{"formula": "anatase TiO2 co-doped with 1 La substituting for Ti and 1 interstitial H per 8 formula units", "case": "most favorable arrangement found, P1 symmetry, no external stress", "xc": "HSE06 on r²SCAN+rVV10 geometries", "remark": "not checked against measurements", "calculated band gap [eV]": 4.03}
{"formula": "Li-Si co-doped wurtzite AlN with 2.08% Li and 4.17% Si on the cation sites", "case": "relaxed lattice parameters and positions (zero stress), one Al45Si2LiN48 SQS, no configurational averaging", "xc": "r2SCAN", "remark": "the same calculation in HSE06 missed its lab check", "calculated band gap (counting any defect levels) [eV]": 4.00}
{"formula": "SrTiO3 (perovskite, 4 f.u.) with H interstitial (×2) and Sr vacancy (×1) defects", "case": "minimum-energy configuration among those examined, no residual stress, sp. gr. Cm", "xc": "LDA", "remark": "not checked against measurements", "calculated band gap [eV]": 2.05}
{"formula": "zincblende GaN with 8.33% Dy cation substitution", "case": "relaxed lattice parameters and positions (zero stress), one Ga44Dy4N48 SQS, no configurational averaging", "xc": "LDA", "remark": "the same calculation in HSE06 missed its lab check; 4f levels left out", "calculated band gap (counting any defect levels) [eV]": 1.99}
{"formula": "perovskite-type SrTiO3/CaTiO3 superlattice with (110) interfaces", "case": "P42mc phase, 1/1 cation-layer periodicity, no external stress", "xc": "DD-PBE0 on r²SCAN+rVV10 geometries", "remark": "not checked against measurements", "calculated band gap [eV]": 3.76}
{"formula": "t-ZrO2 (P42/nmc)", "case": "in-plane lattice fixed to the polar phase's (011) plane at -2% biaxial strain, most stable orientation of this phase", "xc": "HSE06 on r²SCAN+rVV10 geometries", "remark": "not checked against measurements", "calculated band gap [eV]": 5.65}
{"formula": "monoclinic (P21/c) ZrO2 with Lu on 3.12% of the cation sites and Ta on 3.12% of the cation sites", "case": "stress-free, one quasi-random Zr30LuTaO64 cell", "xc": "HSE06 on r²SCAN+rVV10 geometries", "remark": "not checked against measurements", "calculated band gap (counting any defect levels) [eV]": 5.13}
{"formula": "HfO2:Y (Pca2₁, 6.25% cation-site substitution, 1.56% of O sites vacant for charge balance)", "case": "relaxed lattice parameters and positions (zero stress), one Hf30Y2O63 SQS, no configurational averaging", "xc": "HSE06", "remark": "not checked against measurements", "calculated band gap (counting any defect levels) [eV]": 5.03}
{"formula": "rutile TiO2 with 2 Al for Ti and 1 O vacancy in 16 formula units", "case": "lowest arrangement found, (110) film strained 50% of the way to the lattice of RuO2, space group Cm", "xc": "HSE06 on r²SCAN+rVV10 geometries", "remark": "not checked against measurements; the rutile cell can't hold a distortion that may lower it; for one orientation of the dopants", "calculated band gap [eV]": 3.58}
{"formula": "vacancy-compensated Ba-doped Hf0.5Zr0.5O2 (monoclinic, P21/c) with 3.12% Ba on cation sites and 1.56% vacancies on O sites", "case": "relaxed lattice parameters and positions (zero stress), one Zr16Hf15BaO63 SQS, no configurational averaging", "xc": "HSE06", "remark": "not checked against measurements", "calculated band gap (counting any defect levels) [eV]": 5.40}
{"formula": "a bilayer of α-In2Se3-type Ga2Se3 (fourfold side up) on α-In2Se3-type Ga2Se3 (fourfold side down) in AbBcA BcAaB stacking", "case": "sites lettered from the bottom, anions in capitals", "xc": "r²SCAN+rVV10", "remark": "not checked against measurements", "calculated band gap [eV]": 1.31}
{"formula": "P42/nmc tetragonal HfO2, Mg on 3.12% of cation sites, compensating O vacancies on 1.56% of O sites", "case": "Hf31MgO63 SQS supercell, one configuration, matched to the polar phase's (001) plane at +1% biaxial strain, own lowest-energy orientation", "xc": "HSE06 on r²SCAN+rVV10 geometries", "remark": "not checked against measurements; the tetragonal cell is distorted, and is tetragonal only on average", "calculated band gap (counting any defect levels) [eV]": 5.78}
{"formula": "Hf0.5Zr0.5O2:Y (Pca2₁, 6.25% cation-site substitution, 1.56% of O sites vacant for charge balance)", "case": "(001) epitaxial film, -2% biaxial strain, alloy modeled by one Hf15Zr15Y2O63 SQS", "xc": "r²SCAN+rVV10", "remark": "not checked against measurements", "calculated band gap (counting any defect levels) [eV]": 3.80}
{"formula": "antipolar orthorhombic (Pbca) Hf0.25Zr0.75O2 with Ge on 6.25% of the cation sites", "case": "stress-free, one quasi-random Zr23Hf7Ge2O64 cell", "xc": "HSE06 on r²SCAN+rVV10 geometries", "remark": "not checked against measurements", "calculated band gap (counting any defect levels) [eV]": 5.04}
{"formula": "vacancy-compensated Fe-doped Hf0.5Zr0.5O2 (monoclinic, P21/c) with 12.5% Fe on cation sites and 3.12% vacancies on O sites", "case": "relaxed lattice parameters and positions (zero stress), one Hf14Zr14Fe4O62 SQS, no configurational averaging", "xc": "HSE06 on r²SCAN+rVV10 geometries", "remark": "not checked against measurements", "calculated band gap (counting any defect levels) [eV]": 3.72}
{"formula": "Lu- and Ta-codoped o-ZrO2 (Pca2₁), Lu at 6.25% and Ta at 6.25% of the cation sublattice", "case": "relaxed lattice parameters and positions (zero stress), one Zr28Lu2Ta2O64 SQS, no configurational averaging", "xc": "HSE06 on r²SCAN+rVV10 geometries", "remark": "not checked against measurements", "calculated band gap (counting any defect levels) [eV]": 5.27}